First-principles data

shorted MIM structure with TiN(001) plates and a (001)-oriented P4mm PbZr0.5Ti0.5O3 insulator, 16 cation planes thick, ending in (Zr,Ti)O2 below and PbO above, ordered alloy, rock-salt TiN strained to fit the film, abrupt single-domain model, polarized away from the top interface / r2SCAN+rVV10 (remark: not checked against measurements; the electrode is strained by up to 5.5%; carriers spilled into the film in r2SCAN+rVV10, so barriers and fields reflect a pinned band edge, not the interface) / ratio of the out-of-plane polarization in the middle of the film to that of the bulk: 96 %
Si(111) surface with each topmost Si atom capped by a single OH, etch step (*Si)3Si(OH) + HCl(g) → (*Si)2SiCl(OH) + *SiH (HCl breaking the Si-Si back bond), in-plane cell area of 1.15 nm² / r2SCAN+rVV10 (remark: its k-points omit Γ, so the gap may be too wide) / slab HOMO energy vs. vacuum before the reaction step: -4.56 eV / E_LUMO (slab, before reaction, vs. vacuum): -3.26 eV
A-La2O3, zinc dopant on a lanthanum site, charge 0, spin 1/2, about Cs symmetry, nucleus: O with 4 La at 2.38 to 2.46 Å, 2.97 Å from the atom with the most spin, mean of 2 alike / r2SCAN on HSE06 geometries (remark: a lower, rearranged state exists; in a test radical the isotropic part was over 25% off the all-electron value) / ¹⁷O Fermi contact term: -4.01 MHz / ¹⁷O dipolar hyperfine coupling T (A∥ = a_iso + 2T): -5.23 MHz
gaseous RhO3, name: rhodium trioxide / binary-encounter-Bethe (BEB) theory on G0W0 levels//ωB97X-D3(BJ) (remark: not checked against measurements; spin-contaminated) / total electron-impact ionization cross section at the peak: 9.15 Å² / peak position of the electron-impact ionization cross section: 97 eV
clean β-Si3N4(10-10) slab, C atom (in C2H3O2; bonded to 2 O and C) of reacted acetic acid (split into C2H3O2 (on Si) and H (on N)), adsorbed at a surface density of 0.76 × 10¹⁴ per cm² / r2SCAN ΔSCF on r2SCAN+rVV10 geometries (remark: its lab check passed, but had no case like this; other products may be lower; less sure, as electrons probably drifted into a level that the hole pulls down) / C 1s BE (vs. E_vac of the adsorbate-free surface, one-point calibration to experiment): 294.67 eV
V_O with added H near the a-HfO2/a-SiO2 interface, distance from interface 1 into the amorphous SiO2: 1.5 Å / HISS (remark: one site in one model; the defect moves or rebonds away from this site; includes a wider rearrangement of the stack; not checked against measurements) / E_bind of H (isolated-atom reference, positive = stable against loss of the atom), EF at the amorphous HfO2 CBM: 4.53 eV
amorphous phase of Si2N2O, reaction Si-N + H2S → Si-SH + H-N of one molecule with one Si-N bond, at one 1.87 Å bond picked for a low transition state and for a low product, with the attacked Si bonded to 1 O and 3 N, and the leaving N to 3 Si at angles of 89° and 153° to the bond, in the product / r2SCAN+rVV10 (remark: a learned potential made the glass) / distance of the departing nitrogen atom from the attacked silicon atom: 3.17 Å / distance between the attacked Si and the S of the molecule: 2.15 Å / interatomic distance between the reacting molecule's S and the migrating H: 3.64 Å / N(leaving)–H(transferred) distance: 1.01 Å
α-cristobalite SiO2(101) surface with 4.9 single silanol groups per nm², C atom (in C8H17FeN2; bonded to 3 H and C; C-C 1.53 Å; one of 4 alike) of the adsorbed product of the step O-H* + Fe(iPr-amd)2 → O-Fe(iPr-amd)* + HiPr-amd (iPr-amd = N,N'-diisopropylacetamidinato), adsorbed at a surface density of 0.61 × 10¹⁴ per cm² / HSE06 ΔSCF on r2SCAN+rVV10 geometries (remark: not checked against measurements; the product may have lower forms; less sure, as electrons probably drifted into a level that the hole pulls down) / C 1s binding energy shift relative to C bonded to 4 H in gas-phase CH4: -0.87 eV
RhAl [Pm-3m], W migration by the vacancy mechanism, on Rh's site, paired with a vacancy of Rh / r²SCAN (remark: not checked against measurements; activation energies built on it missed their lab check) / 3D migration barrier: 3.76 eV / peak energy of the highest impurity–vacancy exchange step, measured from the most strongly bound impurity–vacancy pair: 3.76 eV
monolayer CdCl2 on monolayer GaSe in antiparallel AbbA AcB stacking, bottom-up stacking notation, uppercase anions, strained into a commensurate 1×1 cell / rev-vdW-DF2 (remark: not checked against measurements) / electrostatic potential difference (vacuum above minus vacuum below): 6.5 mV
amorphous mixed oxide of indium, gallium and zinc in the atomic proportions 2:1:1, In atom (bonded to 5 O; 3.96 Å from the defect) at an O vacancy holding one H (charge -1; as H on metal; the missing O was bonded to 1 In, 1 Ga and 1 Zn; nearest metals Ga at 1.5 Å, In at 1.9 Å, Zn at 2.4 Å, Ga at 3.4 Å and Ga at 3.6 Å) / LAK on r2SCAN geometries (remark: such values missed their lab check, which had only other elements; a learned potential made the glass; it may ionize in a larger cell; metals trap two of the electrons, and in HSE06 such forms are almost never as stable as charge +1) / ¹¹⁵In NMR quadrupolar coupling parameter C_Q: 121 MHz
hydroxylated m-HfO2(-111) with terminal and bridging OH coverages of 2.3 and 2.3 nm⁻², N atom (in C4H13N2OSn; bonded to 2 C and Sn, and to Hf of the surface) of the adsorbed product of the step O-Sn(NMe2)3* + H2O → O-Sn(NMe2)2(OH)* + HNMe2 (earlier: Sn(NMe2)4 binds at O-H and loses NMe2 as HNMe2), adsorbed at a surface density of 0.76 × 10¹⁴ per cm² / r2SCAN+rVV10 (remark: the product may have lower forms) / shortest N–C bond length: 1.47 Å / longest N–C bond: 1.49 Å / length of the N–Sn bond: 2.12 Å / N–Hf bond length to the surface: 2.49 Å / perpendicular height above the outermost heavy atom of the adsorbate-free substrate: 0.7 Å
methylated silica glass (SiCOH) with three Si atoms per methyl group (simulation cell Si30C10O55H30), reaction Si-CH3 + HBr → Si-Br + CH4 of one molecule with one Si-CH3 bond, single typical site: bond length 1.83 Å, Si under attack with 3 O and 1 C neighbors, departing C with 3 H and 1 Si neighbors and angles to the bond of 110°, 111° and 111° / transition-state theory on r2SCAN+rVV10 (remark: not checked against measurements; the glass is a bond-switching model; no tunnelling or back reaction) / log10 of the frequency factor in s⁻¹ at 900 °C, zero-point term included: 12.6
oxidative addition of Si2H6 at the Ir centre of Ir(Me-amd)(CO)2 in the gas phase to yield Ir(Me-amd)(SiH3)2(CO)2, Me-amd: N,N'-dimethylacetamidinate / ωB97M-V//ωB97X-D3(BJ) / Eckart-barrier tunneling enhancement factor at the highest saddle point at 100 °C: 1 / Eckart-barrier tunneling enhancement factor at the highest saddle point at 200 °C: 1 / Eckart-barrier tunneling enhancement factor at the highest saddle point at 300 °C: 1 / Eckart-barrier tunneling enhancement factor at the highest saddle point at 400 °C: 1
HfZrO4 [Pc], Ta on Hf's site next to a vacancy of O, an ordered alloy, in its lowest form at each charge / HSE (remark: the supercell may bias an open shell's anisotropy; not checked against measurements) / P_min (q = 0), lowest principal value of the elastic dipole tensor Pij (P > 0 for expansion): -7.5 eV / intermediate eigenvalue of the elastic dipole tensor in charge state 0 (positive for lattice expansion): -4.6 eV / highest principal component of the elastic dipole tensor, P_max (charge state 0, positive for expansion of the host): -3.3 eV
amorphous mixed oxide of indium, gallium and zinc in the atomic proportions 1:3:2, Zn atom (bonded to 4 O; 3.79 Å from the defect) at an O vacancy (charge +2; the missing O was bonded to 1 In, 1 Ga and 2 Zn; nearest metals Ga at 2.0 Å, Zn at 2.1 Å, Zn at 2.5 Å, In at 2.7 Å and Ga at 3.5 Å) / HSE06 on r2SCAN geometries (remark: such values missed their lab check; a learned potential made the glass; includes a lasting rearrangement of the glass) / ⁶⁷Zn quadrupole coupling constant (C_Q): 20.7 MHz